DFT results

With MACE-MPA-0 (machine-learned potential), we obtain for MgAg5 (space group F-43m) a longitudinal sound speed in the polycrystalline material of 3.556 km s⁻¹, a polycrystalline transverse sound velocity of 1.718 km s⁻¹ and a Debye temperature derived from elastic moduli of 212.9 K.
With DFT-HSE06, we obtain for tetragonal Au$_5$Cu$_4$ (space group I4/mmm) (remark: doubtful: it relaxed to a cell whose proportions differ from the given one's by over 8%) a ΔH$_f$ of -0.06 eV per atom.
With DFT-HSE06, we obtain for tetragonal Pd$_5$Pt$_3$Si$_4$ (space group I-42m) a ΔH$_f$ of -0.81 eV per atom.
With TASK, we obtain for tetragonal BeCdSn$_2$Bi$_4$ (space group I-4) a DOS within ~0.2 eV of E$_F$ of 0.032 states/eV per atom.
With DFT-HSE06, we obtain for tetragonal MgScZr (space group I4mm) an average volume per atom of 23.6 Å3/atom.
Calculations on hexagonal TiCu$_2$ (space group P6/mmm) with DFT (LDA) yield a DOS within ~0.2 eV of E$_F$ of 0.742 states/eV per atom and a Fermi-surface average of v$_F$ of 3.937 10⁵ m/s.
Calculations on tetragonal BaPtSn$_3$ (space group I4mm) (using the BaPtGe$_3$ cell parameters) with DFT-HSE06 yield a DOS within ~0.2 eV of E$_F$ of 0.240 states/eV per atom.
Calculations on BaSrIn2O6 (space group Fm-3m) with DFT-PBEsol yield a DOS within ~0.4 eV of E$_F$ of 0.824 states/eV per atom, a polycrystalline shear modulus in the Voigt-Reuss-Hill approximation of 50.45 GPa, a VRH-averaged elastic modulus E of 131.7 GPa, a largest normal-mode wavenumber at the simulation cell's Brillouin-zone center of 678.5 cm-1, a Poisson's ratio (Voigt–Reuss–Hill average) of 0.306 and a longitudinal sound speed in the polycrystalline material of 5.356 km s⁻¹.